Within r²SCAN+rVV10, wurtzite-type AlN with magnesium substituted on 16.7% and silicon on 16.7% of the cation sites ((0001) epitaxial film, -3% biaxial strain, alloy modeled by one Al32Mg8Si8N48 SQS) is found to have a density ρ of 3.372 g/cm^3, an effective polar phonon frequency normal to the c axis of 702 cm^-1 and an effective polar phonon frequency for E ∥ c of 647 cm^-1.
The reaction SnH2* → Sn* + H2(g) (elimination from an adsorbed fragment; the group's H leaves with one of its own H atoms) bridging neighbouring atoms of two dimers in one row (Ge and Ge) on otherwise H-covered Si(001)-2×1, with its top layer of Ge (2.36 nm² cell) was studied in HSE06-D3(BJ)//r²SCAN+rVV10 with a ωB97M-V cluster correction (remark: not checked against measurements), where its reaction energy with products at infinite separation equals 0.58 eV, its reaction energy, final state = products on the surface before desorption equals 0.44 eV and its energy of desorption of the gaseous product equals 0.14 eV.
Within HSE06 hybrid DFT, an adatom of Ti on free-standing monolayer 1T-ZrS2 (remark: such values missed their lab check) is found to have a (+2/+1) CTL above the VBM of 1.13 eV, a (+2/+1) CTL below the CBM of 0.92 eV, a (+2/+1) transition level referenced to vacuum of -5.98 eV, a (+1/0) CTL above the VBM of 1.64 eV, a (+1/0) CTL below the CBM of 0.41 eV and a (+1/0) transition level referenced to vacuum of -5.46 eV.
Within r²SCAN+SOC + Boltzmann transport with a constant mean free path, the K-Hg compound KHg (P-1) (r2SCAN-relaxed structure, a < b < c) (remark: the same calculation in r2SCAN missed its lab check; a component's sign depends on the scattering that is assumed; so anisotropic that a polycrystal's value can lie far from the mean) is found to have an orientationally averaged weak-field ordinary Hall coefficient at 295 K of 1.98 ×10⁻¹⁰ m³/C.
Within transition-state theory on optB88-vdW//r²SCAN+rVV10 (no better than guessing on published processes), the initial uptake of MoO2Cl2 after the inhibitor hexafluoroacetylacetone (enol) (100 Pa; a layer with a one-molecule gap in each cell wherever it stays) on bare Mo(110) versus amorphous Si3N4 with 4.3 NH2 and 4.3 NH per nm² (precursor at 10 Pa) (remark: r2SCAN+rVV10 missed its lab check on sticking probabilities; first steps on ideal surfaces, not a film's selectivity; one patch of a glass that a learned potential made; the slab has a lower form; this approach missed its lab check on selectivity; uptake on Mo(110) may be too high; uptake on Si3N4 is rough) is found to have a log10[uptake rate on Mo(110) / uptake rate on Si3N4] at 250 °C of 3.8, a log10[uptake rate on Mo(110) / uptake rate on Si3N4] at 400 °C of 3.9 and a log10[uptake rate on Mo(110) / uptake rate on Si3N4] at 550 °C of 3.9.
the gas-phase dissociation LaHEt2⁻ → LaHEt⁻ (rearranged) + C2H5 was studied in ωB97M-V//ωB97X-D3(BJ) (remark: not checked against measurements), where its dissociation energy at 0 K equals 2.41 eV.
Mo at an interstitial site in tellurantimony (Sb2Te3) (dopant-favourable growth limit, μ_Mo − μ_Mo(elemental) = -0.48 eV) was studied in r²SCAN+rVV10 with HSE06 band edges (remark: an unsure finite-size correction; a lower state may be missing; not checked against measurements), where its defect formation energy of the +2 charge state for EF at the valence band edge equals 2.02 eV, its defect formation energy of the +1 charge state for EF at the valence band edge equals 2.35 eV, its defect formation energy of the 0 charge state for EF at the valence band edge equals 2.51 eV and its E_form (EF at midgap) equals 2.45 eV.
Within r²SCAN+rVV10, anatase (TiO2)_8 containing 1 substitutional Ge at Ti positions (P-42m phase, no external stress) (remark: not checked against measurements) is found to have a mean titanium–ligand distance of 1.944 angstrom, an effective coordination number of Ti of 6, a mean germanium–ligand distance of 1.894 angstrom and an effective coordination number of Ge of 6.
Within transition-state theory on optB88-vdW//r²SCAN+rVV10, the reaction O-H* + Ru(EtCp)2 → O-Ru(EtCp)* + EtCpH (Ru(EtCp)2 = bis(ethylcyclopentadienyl)ruthenium) at a full inhibitor layer of (dimethylamino)trimethylsilane (bound by SiMe3(NMe2) + H* → SiC3H9* + C2H7N; 2.7 per nm²) on amorphous Al2O3 with 7.2 OH per nm² (1.11 nm² cell, gas at 10 Pa) (remark: not checked against measurements; a higher saddle may lie on the way; from a constrained structure, not a true saddle; one patch of a glass that a learned potential made; the slab has a lower form; with estimated vibrations) is found to have a log10 of the net rate per site in s⁻¹ at 150 °C, ignoring competing reactions of -32.0, a log10 of the net rate per site in s⁻¹ at 250 °C, ignoring competing reactions of -26.3 and a log10 of the net rate per site in s⁻¹ at 350 °C, ignoring competing reactions of -22.5.
the elementary step NH3* + O* → NH2* + OH* on Mo(321) was studied in rev-vdW-DF2 (remark: this method missed its lab check; a lower minimum lies just before the saddle), where its barrier height from the separately adsorbed reactants equals 0.64 eV.
The coherent twin interface on the (111) plane in BN (F-43m) (rotation twin, with 10×10²⁰ conduction electrons per cubic centimetre) was studied in LDA on r²SCAN geometries (remark: not checked against measurements), where its planar fault energy equals 128 mJ/m².
Within transition-state theory on rev-vdW-DF2//r²SCAN+rVV10 (no better than guessing on published processes), the initial uptake of RuO4 after the inhibitor 1,2,4-triazole (100 Pa; a layer with a one-molecule gap in each cell wherever it stays) on bare Ru(0001) versus amorphous SiO2 with 4.1 OH per nm² (precursor at 10 Pa) (remark: this method missed its lab check on sticking probabilities; first steps on ideal surfaces, not a film's selectivity; one patch of a glass that a learned potential made; the limits are for a further step that takes 1 s or no time; the slab has a lower form; this approach missed its lab check on selectivity; uptake on Ru(0001) may be too high) is found to have a lower bound on log10(r_uptake on Ru(0001) / r_uptake on SiO2) at 150 °C of 12.2, a lower bound on log10(r_uptake on Ru(0001) / r_uptake on SiO2) at 250 °C of 10.7, a lower bound on log10(r_uptake on Ru(0001) / r_uptake on SiO2) at 350 °C of 9.6, an upper limit of log10 of the uptake rate on Ru(0001) over that on SiO2 at 150 °C of 24.7, an upper limit of log10 of the uptake rate on Ru(0001) over that on SiO2 at 250 °C of 23.1 and an upper limit of log10 of the uptake rate on Ru(0001) over that on SiO2 at 350 °C of 21.9.
Within HSE06 (partly with r²SCAN force constants) + T-matrix and Boltzmann transport, Sb substituting for Sn in tetragonal rutile SnO2 (charge state +1, free-carrier scattering neglected, defect concentration 1 × 10²⁰ cm⁻³, directionally averaged) (remark: the same calculation in r2SCAN missed its lab check on dopants that give free carriers; the defect's scattering is probably a little low) is found to have a phonon thermal conductivity degradation (T = 300 K) of 4.2 % and a 300 K thermal resistivity rise due to defects of 0.92 m K/kW.
Within optB88-vdW//rev-vdW-DF2, the reaction cyclo[CH(SiH3)CHCHCHCH]* → (Cp)* + SiH3* on Si-terminated NiSi2(111) (remark: the same calculation in rev-vdW-DF2 missed its lab check) is found to have an activation barrier relative to the adsorbed reactant of 1.39 eV and an Ea,app (from the gas-phase reactant) of 0.02 eV.
An O atom (bonded to 3 In and 1 Zn; to 2 In and 1 Zn without the defect; 3.90 Å from the defect) at an O vacancy holding one H (charge -1; as H on metal; the missing O was bonded to 1 In, 1 Ga and 1 Zn; nearest metals Zn at 1.8 Å, In at 2.4 Å, Ga at 2.8 Å, In at 2.9 Å and Zn at 3.0 Å) in amorphous InGaZnO4 with a low mass density of 5.53 g cm⁻³ was studied in LAK on r²SCAN geometries (remark: such values missed their lab check; a learned potential made the glass; metals trap two of the electrons, and in HSE06 such forms are almost never as stable as charge +1; includes a lasting rearrangement of the glass), where its ¹⁷O quadrupolar coupling constant C_Q equals -3.39 MHz.
Within HSE06 hybrid DFT, a substitutional Zn atom in diamond cubic Si (charge -1, spin 1/2, about Cs symmetry, nucleus: Si with 3 Si at 2.33 to 2.36 Å and 1 Zn at 2.36 Å, 3.87 Å from the atom with the most spin, mean of 2 alike) is found to have a local spin population from Voronoi analysis of 0.039 electrons, a site-projected net spin of s character (PAW sphere) of 0.002 electrons, a p-orbital spin population in the atom's PAW sphere of 0.015 electrons and a Nd↑ − Nd↓ in the atom's PAW sphere of 0.002 electrons.
Within HSE06 hybrid DFT, the N-for-O substitution in amorphous Ga-Zn oxide with 1 Ga to every 1 Zn (O site originally coordinated by two Ga at 1.83 and 1.84 Å and one Zn at 1.98 Å) (remark: a learned potential made the glass; not checked against measurements, and a related check on crystals missed; one site in one model) is found to have a (+1/-1) CTL above the VBM of 1.09 eV.
The reaction SiMe3(NMe2) → SiMe3* + NMe2* (dissociative adsorption) on AlN(10-10) surface, no adsorbates or surface termination groups (surface supercell of 0.93 nm²) was studied in r²SCAN+rVV10, where its bond distance of the new Si-N bond in the product state equals 1.77 angstrom and its bond distance of the new N-Al bond in the product state equals 1.83 angstrom.
Within LAK on r²SCAN geometries, an O atom (bonded to 1 In and 3 Zn; 3.41 Å from the defect) at an O vacancy (charge 0; the missing O was bonded to 1 In, 1 Ga and 2 Zn; nearest metals In at 1.5 Å, Zn at 2.2 Å, Zn at 2.3 Å, Ga at 2.7 Å and Zn at 3.5 Å) in amorphous indium gallium zinc oxide with an atomic ratio of In:Ga:Zn = 1:1:2 (remark: such values missed their lab check; a learned potential made the glass) is found to have a ¹⁷O quadrupolar coupling constant C_Q of -3.52 MHz.
The reaction Si-C + NH3 → Si-NH2 + H-C of one molecule with one Si-C bond in CH2-bridged OSG (SiCOH) with CH2 at 25% of the bridging sites (modeled as Si32C16O48H32) (single representative site before gas exposure, Si-C length 1.87 Å, attacked Si coordination 2 O + 2 C, leaving C coordination 2 H + 2 Si, angles at C of 109, 110 and 111 deg to the bond) was studied in r²SCAN+rVV10 (remark: the glass is a bond-switching model), where its Bader effective charge of the Si being attacked equals 3.04 e and its Bader charge q(C) of the leaving atom equals -1.44 e.
Within r²SCAN+rVV10//rev-vdW-DF2, the elementary step WCl6* + B* → WCl5* + BCl* on W(110) (remark: this method puts whole depositions too far uphill) is found to have a reaction energy with each species adsorbed separately of -3.36 eV.
Within HSE06 on r²SCAN+rVV10 geometries, zincblende Al0.75Sc0.25N containing substitutional Be (4.17 at.%, cation basis) and O (4.17 at.%, anion basis) (no applied stress, one SQS realization with cell contents Al34Sc12Be2N46O2) (remark: not checked against measurements) is found to have an energy relative to the wurtzite-type (B4) structure of 105.2 meV per formula unit.
An O atom (bonded to 2 In and 2 Zn; 3.82 Å from the defect) at interstitial H (charge +1; as a hydroxyl; nearest metals Zn at 2.4 Å, In at 2.5 Å, Zn at 2.5 Å, In at 2.6 Å and In at 2.6 Å) in amorphous In-Ga-Zn oxide (In:Ga:Zn = 4:2:3) was studied in HSE06 on r²SCAN geometries (remark: such values missed their lab check; a learned potential made the glass), where its ¹⁷O quadrupolar coupling constant C_Q equals 2.42 MHz.
Within r2SCAN meta-GGA, ReGe2 (rhenium germanide) (C2/m) (r2SCAN-relaxed structure, b < c < a) is found to have an average Fermi velocity of 2.62 ×10⁵ m/s.